Computed values

rupture of the Si–N linkage of Si(NH₂)₃-NHSiH₃, a molecular model of silicon nitride, by HF together with H₃PO₄ in aqueous medium, associative mechanism, 3 additional explicit waters, preformed etchant complex at 1 mol/L by ωB97M-V/SMD//B3LYP-D4 (remark: this method missed its lab check) → Gibbs energy of the fifth transition state relative to the separated reactants (Si-N breaks, 25 °C) -78.4 kJ/mol
HCOOH on EtCp-precovered Mo(110) (2.3 EtCp/nm²), slab cell with a surface area of 1.75 nm² by r²SCAN+rVV10//rev-vdW-DF2 (remark: the same calculation in rev-vdW-DF2 missed its lab check on clean surfaces; the clean surface's cell may differ in width) → change in adsorption energy from the clean surface (positive if weaker) 0.23 eV
gaseous Ga(OiPr)2, name: diisopropoxogallium by G0W0@ωB97X-D3(BJ)//ωB97X-D3(BJ) (remark: not checked against measurements) → binding energy of occupied level 19 (counted from the highest, with levels of like energy grouped) 24.2 eV, binding energy of occupied level 20 (counted from the highest, with levels of like energy grouped) 24.4 eV, binding energy of occupied level 21 (counted from the highest, with levels of like energy grouped) 26.0 eV, binding energy of occupied level 22 (counted from the highest, with levels of like energy grouped) 26.1 eV, binding energy of occupied level 23 (counted from the highest, with levels of like energy grouped) 30.1 eV
amorphous Ga-Zn oxide (Ga:Zn = 2:1), O atom (neighbours Zn at 1.86 Å (which has 3 O), Ga at 1.90 Å (4 O), Ga at 1.90 Å (4 O); 3.92 Å from the defect) at an O vacancy (charge +2; the missing O was bonded to 2 Ga and 1 Zn; nearest metals Ga at 2.0 Å, Ga at 2.3 Å, Zn at 2.5 Å, Ga at 3.1 Å and Ga at 3.4 Å), 1 eV broadening, energy scale calibrated to ZnO's measured peak by LAK with a full core hole on r²SCAN geometries (remark: such values missed their lab check; a learned potential made the glass; includes a lasting rearrangement of the glass) → onset of the O K-edge absorption (where the cross-section reaches 0.25 Mb) 532.37 eV, centroid of the O K-edge absorption (over 528 to 548 eV) 538.44 eV, peak energy of the O K-edge absorption (the only peak) 533.8 eV
amorphous Ta3N5, reaction Ta-N + NH3 → Ta-NH2 + H-N of one molecule with one Ta-N bond, at one 2.06 Å bond picked as typical, with the attacked Ta bonded to 5 N, and the leaving N to 4 Ta at angles of 100°, 112° and 134° to the bond by r²SCAN+rVV10 (remark: this method missed its lab check on reaction energies; a learned potential made the glass; other bonds change too; the search is unsure in glasses with a metal; the attacked bond doesn't fully break) → reaction energy (from the free gas and the empty glass, negative if favourable) 1.48 eV
transition state of the gas-phase ligand exchange MoCp2Cl2 + AlCl3 → MoCpCl3 + AlCpCl2, S = 1 pathway, step 1 of 2 by ωB97X-D3(BJ) → Al-C distance (bond that the reaction forms) 2.14 Å, Al-C Mayer bond order (bond that the reaction forms) 0.63
IrSi (Pnma), interstitial Ge by optB86b-vdW on r²SCAN geometries (remark: not checked against measurements; a lower, disordered structure isn't counted; it pushes an atom of Si off its site) → solution energy (against bulk Ge) 2.34 eV
rearranged a-Si₃N₄ slab with NH₂ and NH species, one impact of a neutral 25 eV He atom, impacting along the normal, in-plane distances 1.12 Å from N (4.2 Å below the top) and 0.41 Å from Si (5.2 Å below the top), at 0 K, when the force on the projectile peaks by RPBE on r²SCAN geometries (remark: not checked against measurements; the pseudopotentials make the closest collision's repulsion too low; one trajectory, not a mean; a learned potential made the glass) → potential energy (relative to the slab at rest and the projectile far away) 14.48 eV
bare Si(100) in the p(2×2) buckled-dimer reconstruction, C atom (in C12H29N3Ta; bonded to N and 3 C) of reacted Ta(NtBu)(NEt2)3 (split into C12H29N3Ta (on Si) and C4H10N (on Si)), coverage = 0.42/nm2 by HSE06 ΔSCF on r²SCAN+rVV10 geometries (remark: its lab check passed, but had no case like this; other products may be lower) → core-level C 1s binding energy (from the vacuum level of the adsorbate-free surface, calibrated to one measured line) 291.35 eV
the reaction CH3OH* → CH2OH* + H* on Ru(10-15) precovered with 0.6 cymene per nm², 1.69 nm² cell, cymene: p-cymene by rev-vdW-DF2 (remark: this method missed its lab check on clean surfaces' barriers; the search may have missed a lower arrangement of the layer; the clean surface's cell may differ in width) → energy of the transition state less that on the clean surface, both relative to the gas 0.04 eV
a Si dangling bond (backed by three O) near the interface of SiO2 on the polar faces of 4H-SiC, 4.6 Å into the amorphous SiO2 from interface 1, the Si face, (0001), of 4H-SiC against SiO2, total charge 0, reaction: Si• + HF → Si-F + H by r2SCAN meta-GGA (remark: one path at one site in one model; an end point may not be fully relaxed; not checked against measurements) → reaction energy from separated reactants to separated products -1.04 eV
the aqueous cleavage of the Si-O bond of SiF3-OSi(OSiH3)3 (a cluster model of SiO2) by water (helped by H3PO4), 3 further explicit waters, etchant at 1 mol/L, associative path by ωB97M-V/SMD//B3LYP-D4 (remark: this method missed its lab check) → electronic energy of the product complex relative to the separated reactants -42.4 kJ/mol
the reactant complex of the gas-phase oxidative addition RuCl4 + H2O → RuH(OH)Cl4, singlet by PW6B95-D3(BJ)//ωB97X-D3(BJ) (remark: not checked against measurements; a ground state's spin is unsure) → enthalpy at 298 K relative to the separated reactants -51.4 kJ/mol
β-Ga2O3 (C2/m) with Nb on 1.67% of the Ga sites (6.3×10²⁰ cm⁻³), periodic array of neutral dopants, site beside 6 O, at the undoped r2SCAN lattice, site symmetry m by r2SCAN meta-GGA (remark: not checked against measurements) → mean nearest-neighbor distance of Nb 2.061 Å, shortest nearest-neighbor distance of Nb 1.971 Å, longest nearest-neighbor distance of Nb 2.155 Å, displacement of Nb from the lattice site 0.05 Å, magnetic moment per dopant 1.07 μB, mean nearest-neighbor distance of the replaced atom in the undoped host 1.998 Å
reaction Co(CO)₃(NO)* → Co(CO)₃* + NO* on the Co/Si termination of CoSi(100) precovered by H at 12.8 per nm², slab cell with a surface area of 1.17 nm² by harmonic transition-state theory on rev-vdW-DF2 (remark: this method missed its lab check on clean surfaces' barriers; the layer rearranges into a higher form than its reference, and a lower one may exist; only an estimate, as no saddle converged; may be too fast, as any rise to the separated fragments isn't counted; further bonds break past the saddle) → log10 of the reaction probability per collision from the gas (300 °C, if the layer doesn't block it) -7.3
amorphous In-Zn oxide (In:Zn = 1:5), Zn atom (bonded to 4 O; 3.68 Å from the defect) at an O vacancy holding one H (charge -1; as H on metal; the missing O was bonded to 2 In and 2 Zn; nearest metals Zn at 1.8 Å, Zn at 2.0 Å, In at 2.3 Å, In at 2.7 Å and Zn at 3.4 Å) by r2SCAN meta-GGA (remark: such values missed their lab check; a learned potential made the glass; it may ionize in a larger cell; metals trap two of the electrons, and in HSE06 such forms are almost never as stable as charge +1) → quadrupole coupling C_Q of ⁶⁷Zn 21.0 MHz, field-gradient asymmetry η 0.05
(110) slab in vacuum with 10 cation layers cleaved from bulk rock-salt GaN (space group Fm-3m), (2×2) cell, 3 H₂O(ads)/50 Å² on each side by r²SCAN+rVV10 (remark: not checked against measurements; the film's outer layers changed phase; the bare film is only metastable; sensitive to the arrangement of H) → change in ionisation energy from the bare film (from the bulk band edge, mean of both faces) -1.46 eV
molybdenum monophosphide (P6̄m2), substrate-free layer, 1.13 nm thick, parallel to the (112̄0) plane, 7 atomic layers thick, top surface covered by an ordered fluorine overlayer at 5.6 atoms nm⁻² by r2SCAN meta-GGA (remark: not checked against measurements; magnetic here, unlike the bulk, perhaps spuriously) → adsorption energy per F atom (against ½ F2, negative if bound, without zero-point energy) -4.21 eV
quartz (silicon(IV) oxide) (P3₂21), Cd substituting for Si (Cd_Si), charge +2, spin 2, about C2 symmetry, nucleus: Si with 4 O at 1.60 to 1.63 Å, 3.59 Å from the atom with the most spin, mean of 2 alike by HSE06 hybrid DFT (remark: a lower, rearranged state exists; the ground state is unsure; the isotropic part lacks core polarization) → isotropic ²⁹Si hyperfine coupling a 0.85 MHz, axial ²⁹Si hyperfine coupling b (A∥ = a + 2b) -0.12 MHz
amorphous In-Ga oxide (In:Ga = 1:1), O atom (bonded to 2 In and 1 Ga; 3.06 Å from the defect) at an O vacancy holding one H (charge -1; as H on metal; the missing O was bonded to 4 In; nearest metals In at 2.0 Å, In at 2.1 Å, In at 2.3 Å, In at 2.4 Å and In at 3.8 Å) by r2SCAN meta-GGA (remark: such values missed their lab check; a learned potential made the glass; it may ionize in a larger cell; metals trap two of the electrons, and in HSE06 such forms are almost never as stable as charge +1) → quadrupole coupling C_Q of ¹⁷O 4.83 MHz, field-gradient asymmetry η 0.72
single adatom of Bi at a step of type A (square microfacet) on Ni(111) by transition-state theory on RPBE (remark: the same calculation in r2SCAN+rVV10 missed its lab check on barriers; only a scale, as the barrier is under 3 kT) → rate per path of hopping on the terrace (25 °C) 5.9e+10 s⁻¹, rate per path of hopping on the terrace (100 °C) 1.1e+11 s⁻¹, rate per path of hopping on the terrace (250 °C) 2.1e+11 s⁻¹, rate per path of hopping on the terrace (400 °C) 3e+11 s⁻¹
the gas-phase ligand exchange WH2Cl3 + AlH3 → WH3Cl2 + AlH2Cl by PW6B95-D3(BJ)//ωB97X-D3(BJ) (remark: not checked against measurements; a structure keeps a stray imaginary mode; strong spin-orbit coupling is left out) → reaction enthalpy at 298 K -54.3 kJ/mol
single Zr-for-Ti substitution 1.3 Å under the terminating Al plane of Al₃Ti(110) by rev-vdW-DF2 → height of Zr above the clean surface's top atoms -1.17 Å, displacement of Zr from the lattice site 0.08 Å, distance from Zr to the nearest Al 2.76 Å, Bader charge of Zr 0.71 e, largest displacement of a host atom 0.08 Å
reaction Hf(NH2)Cp2Cl2* → Hf(HCl)Cp2(NH)Cl* on Hf/N-terminated HfN(100) by rev-vdW-DF2 (remark: this method missed its lab check; an adsorbate's ring lies on the surface, and has nearly left its metal; the path's real top is probably higher; only an estimate, as no saddle converged) → activation barrier from the adsorbed reactant 2.59 eV
amorphous In-Ga-Zn oxide (In:Ga:Zn = 3:2:1), O atom (bonded to 3 In; 2.94 Å from the defect) at an O vacancy holding one H (charge +1; as H on metal; the missing O was bonded to 2 In, 1 Ga and 1 Zn; nearest metals Ga at 1.8 Å, Zn at 2.1 Å, In at 2.2 Å, In at 2.5 Å and In at 3.4 Å) by HSE06 on r²SCAN geometries (remark: such values missed their lab check; a learned potential made the glass) → quadrupole coupling C_Q of ¹⁷O 4.95 MHz
RuSi (Pm-3m), W migration by the interstitial mechanism by optB86b-vdW on r²SCAN geometries (remark: not checked against measurements) → migration barrier (in all three dimensions) 1.39 eV, solution energy at the highest saddle (against bulk W) 9.10 eV, energy of the true interstitial above the lowest form, where it takes a host atom's site 0.95 eV, migration barrier as a true interstitial, never resting on a host atom's site 0.45 eV
the reaction TaI5* + Si* → TaI4* + SiI* on Si-terminated TaSi2(10-12) precovered with 11.8 Si per nm², 1.53 nm² cell by rev-vdW-DF2 (remark: this method missed its lab check on clean surfaces' barriers; an adsorbed state may be short-lived; the surface itself rearranges; the barrier may be too high, as the path starts above the reactants' lowest state) → activation barrier from the separately adsorbed reactants 0.87 eV
zinc-blende AlP (F-43m), interstitial Zn, charge +2, no free-carrier scattering, 1e20 defects/cm³ by PBEsol (partly with r²SCAN force constants) + T-matrix and Boltzmann transport (remark: the same calculation in r2SCAN missed its lab check on dopants that give free carriers; the defect's scattering is probably a little low) → lattice thermal conductivity at 300 K (free paths limited by boundaries to 20 nm) 8.45 W/(m K), lattice thermal conductivity at 300 K (free paths limited by boundaries to 100 nm) 15.2 W/(m K), lattice thermal conductivity at 300 K (free paths limited by boundaries to 1000 nm) 24.8 W/(m K)
β-Ga2O3 (C2/m), Ca on Ga's site next to a vacancy of O, charge +3, spin 1, on the Ga site with 4 O at a mean 1.84 Å and the O site with 3 Ga at a mean 1.91 Å, about C1 symmetry, nucleus: O with 3 Ga at 1.84 to 1.98 Å, 2.55 Å from the atom with the most spin by HSE06 hybrid DFT → principal ¹⁷O hyperfine value (smallest in size) -3.70 MHz, principal ¹⁷O hyperfine value (middle in size) -3.82 MHz, principal ¹⁷O hyperfine value (largest in size) -35.2 MHz, core-polarization part of the isotropic ¹⁷O hyperfine coupling 8.84 MHz
α-AlF3(01-12) at its fivefold site, ligand transfer F* + HCl → Cl* + HF, which hands Cl to a top Al atom (originally bonded to 5 F), 1.92 nm² cell by r²SCAN+rVV10 → zero-point correction to the adsorption energy before reaction 0.06 eV
clean, distorted cubic TaN(100) surface, Cl atom (bonded to 2 Ta of the surface) of reacted SiCl2 (split into ClSi (on N and Ta) and Cl (on Ta)), coverage = 0.65/nm2 by r²SCAN ΔSCF on r²SCAN+rVV10 geometries (remark: not checked against measurements; the thin slab distorts; the surface is metastable, as it has a lower form; includes a rearrangement of the slab; the slab is probably too thin, so it may be 0.4 eV off; other products may be lower) → core-level Cl 2p3/2 binding-energy shift (relative to Cl bonded to Si in gaseous SiCl2, after adding the adsorbate-free surface's work function) -3.74 eV, initial-state part of the Cl 2p3/2 shift (relative to Cl bonded to Si in gaseous SiCl2, after adding the adsorbate-free surface's work function) -1.31 eV, final-state (screening) part of the Cl 2p3/2 shift (relative to Cl bonded to Si in gaseous SiCl2, after adding the adsorbate-free surface's work function) -2.43 eV
amorphous Ga-Zn oxide (Ga:Zn = 1:1), O atom (bonded to 2 Ga and 1 Zn; 2.67 Å from the defect) (the higher in coupling of 2 such) at an O vacancy (charge 0; the missing O was bonded to 3 Ga; nearest metals Ga at 1.6 Å, Ga at 1.7 Å, Ga at 2.4 Å, Zn at 3.0 Å and Zn at 3.4 Å) by r2SCAN meta-GGA (remark: such values missed their lab check; a learned potential made the glass) → quadrupole coupling C_Q of ¹⁷O 6.78 MHz, field-gradient asymmetry η 0.55